Computed values

formula	case	method	remark	result
hydroxylated monoclinic HfO2(-111), with 2.3 terminal OH and 2.3 bridging OH per nm²	Co atom (in C2CoNO3; bonded to N and 2 C, and to O of the surface) of the adsorbed product of the step Co(CO)3(NO) → Co(CO)2(NO)* + CO, coverage 0.76 per nm²	HSE06 ΔSCF on r2SCAN+rVV10 geometries	not checked against measurements; the product may have lower forms; less sure, as electrons probably drifted into a level that the hole pulls down; less sure for a transition metal in a compound	Co 2p3/2 BE relative to that of Co coordinated to N and 3 C in Co(CO)3(NO) vapor -1.86 eV
pristine Co(0001)	surface Co atom (bonded to 9 Co, and to W of the adsorbate; 0.1 Å below the adsorbate-free surface's top heavy atom) beside reacted WOCl4 (split into Cl3OW (on Co) and Cl (on Co)), at a coverage of 1.19/nm²	RPBE ΔSCF on r2SCAN+rVV10 geometries	its lab check passed, but had no case like this; other products may be lower; about the mean of a spin-split line	Co 2p3/2 binding energy shift relative to the substrate peak 0.18 eV
bare, unpassivated (100) TiN	Co atom (bonded to 3 C and H, and to N of the surface) of intact adsorbed CoCp(CO)2, at a coverage of 0.86/nm²	RPBE ΔSCF on r2SCAN+rVV10 geometries	not checked against measurements; partly dissociated, with a bond stretched by over 18%; less sure for a transition metal in a compound	core-level Co 2p3/2 binding-energy shift (relative to Co bonded to 7 C in gaseous CoCp(CO)2, after adding the adsorbate-free surface's work function) -4.43 eV
bare, unpassivated (110) RuAl	Co atom (bonded to 4 C and Co, and to 2 Al of the surface) of intact adsorbed dicobalt hexacarbonyl tert-butylacetylene, at a coverage of 1.00/nm²	RPBE ΔSCF on r2SCAN+rVV10 geometries	not checked against measurements; partly dissociated, with a bond stretched by over 18%; at best metastable, as a reacted form is lower; less sure for a transition metal in a compound	core-level Co 2p3/2 binding-energy shift (relative to Co bonded to 5 C and Co in gaseous CCTBA, after adding the adsorbate-free surface's work function) -3.28 eV